First-principles data

Calculations on the As-N pair (As_Ge–N_O) in rutile GeO2 (#136) (lowest formation energy configuration for each q) with HSE06 (remark: the supercell may bias an open shell's anisotropy; not checked against measurements) yield a formation energy relative to the unstrained crystal at -1.5% hydrostatic volume strain, charge +1, Fermi energy at the valence band edge of 25 meV, a formation energy relative to the unstrained crystal at +1.5% hydrostatic volume strain, charge +1, Fermi energy at the valence band edge of -27 meV, a change in defect formation energy at -2% biaxial strain in the (001) plane for charge state +1, with the Fermi level at the VBM of 34 meV, a change in defect formation energy at +2% biaxial strain in the (001) plane for charge state +1, with the Fermi level at the VBM of -60 meV, a change in defect formation energy at -1% strain under uniaxial stress along [100], charge state +1, Fermi level at the VBM of -1 meV and a change in defect formation energy at +1% strain under uniaxial stress along [100], charge state +1, Fermi level at the VBM of -13 meV.

With HSE06, we obtain for Pt on Si's site next to Se on Si's site in diamond cubic Si (Fd-3m) (in its lowest form at each charge) (remark: the spin is unsure) a ΔE_f (q = 0) at a hydrostatic volume change ΔV/V_0 = -1.5% of 15 meV, a ΔE_f (q = 0) at a hydrostatic volume change ΔV/V_0 = +1.5% of -18 meV, a change in defect formation energy at -2% biaxial strain in the (001) plane, most favorable orientation, charge state 0 of -170 meV, a change in defect formation energy at +2% biaxial strain in the (001) plane, most favorable orientation, charge state 0 of -247 meV, a formation enthalpy change of the defect in charge state 0 with uniaxial loading along [110] to -1% strain, preferred orientation of -126 meV and a formation enthalpy change of the defect in charge state 0 with uniaxial loading along [110] to +1% strain, preferred orientation of -59 meV.

Calculations on Al-site Sc in alpha-Al2O3 (lowest formation energy configuration for each q) with HSE06 (remark: the supercell may bias an open shell's anisotropy; not checked against measurements) yield a formation energy relative to the unstrained crystal at -1.5% hydrostatic volume strain, charge -1, Fermi energy at the valence band edge of 258 meV, a formation energy relative to the unstrained crystal at +1.5% hydrostatic volume strain, charge -1, Fermi energy at the valence band edge of -255 meV, a change in defect formation energy at -2% biaxial strain in the (001) plane for charge state -1, with the Fermi level at the VBM of 555 meV, a change in defect formation energy at +2% biaxial strain in the (001) plane for charge state -1, with the Fermi level at the VBM of -836 meV, a change in defect formation energy at -1% strain under uniaxial stress along [100] for charge state -1, most favorable orientation, Fermi level at the VBM of 86 meV and a change in defect formation energy at +1% strain under uniaxial stress along [100] for charge state -1, most favorable orientation, Fermi level at the VBM of -150 meV.

Calculations on the Mg-S pair (Mg_Ga–S_As) in As1 Ga1 (lowest formation energy configuration for each q) with HSE06 yield a ΔE_f (q = 0) at a hydrostatic volume change ΔV/V_0 = -1.5% of 14 meV, a ΔE_f (q = 0) at a hydrostatic volume change ΔV/V_0 = +1.5% of -16 meV, a change in defect formation energy at -2% biaxial strain in the (001) plane, most favorable orientation, charge state 0 of 9 meV, a change in defect formation energy at +2% biaxial strain in the (001) plane, most favorable orientation, charge state 0 of -36 meV, a formation enthalpy change of the defect in charge state 0 with uniaxial loading along [110] to -1% strain, preferred orientation of 4 meV and a formation enthalpy change of the defect in charge state 0 with uniaxial loading along [110] to +1% strain, preferred orientation of -8 meV.

With HSE06, we obtain for the F-Sc pair (F_O–Sc_Hf) in ferroelectric orthorhombic HfO2 (lowest formation energy configuration for each q) (remark: not checked against measurements) a formation energy relative to the unstrained crystal at -1.5% hydrostatic volume strain, charge -2, Fermi energy at the valence band edge of 105 meV, a formation energy relative to the unstrained crystal at +1.5% hydrostatic volume strain, charge -2, Fermi energy at the valence band edge of -108 meV, a change in defect formation energy at -2% biaxial strain in the (001) plane for charge state -2, with the Fermi level at the VBM of -134 meV, a change in defect formation energy at +2% biaxial strain in the (001) plane for charge state -2, with the Fermi level at the VBM of -41 meV, a change in defect formation energy at -1% strain under uniaxial stress along [100], charge state -2, Fermi level at the VBM of -43 meV and a change in defect formation energy at +1% strain under uniaxial stress along [100], charge state -2, Fermi level at the VBM of 28 meV.

Calculations on the Al-Cu pair (Al_Si–Cu_i) in low quartz (SiO2) (lowest formation energy configuration for each q) with HSE06 (remark: the supercell may bias an open shell's anisotropy; not checked against measurements) yield a formation energy relative to the unstrained crystal at -1.5% hydrostatic volume strain, charge +1, Fermi energy at the valence band edge of 42 meV, a formation energy relative to the unstrained crystal at +1.5% hydrostatic volume strain, charge +1, Fermi energy at the valence band edge of -33 meV, a change in defect formation energy at -2% biaxial strain in the (001) plane for charge state +1, with the Fermi level at the VBM of 162 meV, a change in defect formation energy at +2% biaxial strain in the (001) plane for charge state +1, with the Fermi level at the VBM of -120 meV, a change in defect formation energy at -1% strain under uniaxial stress along [100] for charge state +1, most favorable orientation, Fermi level at the VBM of 15 meV and a change in defect formation energy at +1% strain under uniaxial stress along [100] for charge state +1, most favorable orientation, Fermi level at the VBM of -59 meV.

Calculations on the B-Sc pair (B_Si–Sc_Si) in 4H-SiC (lowest formation energy configuration for each q) with HSE06 (remark: not checked against measurements) yield a formation energy relative to the unstrained crystal at -1.5% hydrostatic volume strain, charge -1, Fermi energy at the valence band edge of 50 meV, a formation energy relative to the unstrained crystal at +1.5% hydrostatic volume strain, charge -1, Fermi energy at the valence band edge of -54 meV, a change in defect formation energy at -2% biaxial strain in the (001) plane for charge state -1, with the Fermi level at the VBM of 136 meV, a change in defect formation energy at +2% biaxial strain in the (001) plane for charge state -1, with the Fermi level at the VBM of -389 meV, a change in defect formation energy at -1% strain under uniaxial stress along [100] for charge state -1, most favorable orientation, Fermi level at the VBM of -26 meV and a change in defect formation energy at +1% strain under uniaxial stress along [100] for charge state -1, most favorable orientation, Fermi level at the VBM of -98 meV.